Simulation summary

1. AcCu2Si2(103) surface (space group I4/mmm, No. 139): r2SCAN meta-GGA E_surf 1.11 J/m^2
2. Cr5B6(111) surface (space group Cmmm, No. 65): r2SCAN meta-GGA E_surf 2.66 J/m^2
3. Ba24HgHf5O36 (space group P-3), (11-20) surface: r2SCAN meta-GGA E_surf 0.68 J/m^2
4. ScGe2(061) surface (space group Cmcm, No. 63): DFT-LDA E_surf 1.31 J/m^2
5. Hf4InGaN2 (space group Pmmn), (012) surface: r2SCAN meta-GGA E_surf 1.68 J/m^2
6. Al3C(10-11) surface (space group R-3m, No. 166): r2SCAN meta-GGA E_surf 1.38 J/m^2
7. AlTiTaO6(110) surface (space group P4_2nm, No. 102): r2SCAN meta-GGA E_surf 0.93 J/m^2
8. RuTeSe (space group Pmn21), (110) surface: r2SCAN meta-GGA E_surf 0.78 J/m^2
9. NdYB2N4(001) surface (space group P1, No. 1): r2SCAN meta-GGA E_surf 1.47 J/m^2
10. NiTe3 (space group P2/m), (101) surface, no spin: r2SCAN+rVV10 E_surf 0.38 J/m^2
11. Sc3Sb2Se(103) surface (space group Immm, No. 71): r2SCAN meta-GGA E_surf 0.52 J/m^2
12. Ti3Cu4Sn4 (space group I-42m), (101) surface: r2SCAN meta-GGA E_surf 1.51 J/m^2